DFT results

HISS predicts that N_i in diamond cubic Si (M_tot = 0 μ_B at q = +1, M_tot = 1 μ_B at q = 0) (remark: this method missed its lab check) has a donor level (+1/0) above E_v of 0.67 eV and a donor level (+1/0) below E_c of 0.75 eV. In the lab, Si (Fd-3m) shows a defect level below the conduction band of 0.142 eV (for N, donor, implanted at 625 C, possibly interstitial N).
HSE06 predicts that C on Y's site in rhombohedral YOF in R-3m (remark: the host's gap may be too narrow; this method missed its lab check) has a transition level (+1/-1) above E_v of 4.61 eV, a transition level (+1/-1) below E_c of 2.02 eV, a transition level (-1/-3) above E_v of 5.33 eV and a transition level (-1/-3) below E_c of 1.30 eV.